CaMo(BO3)2 (space group C2/c) / r²SCAN+U / elastic constant (C46): 14.8 GPa
Ca2InIrO6 (space group #14) / DFT-r2SCAN / elastic constant (C11): 229 GPa / elastic constant (C12): 130 GPa / elastic constant (C13): 110 GPa / elastic constant (C22): 272 GPa / elastic constant (C23): 115 GPa / elastic constant (C33): 253 GPa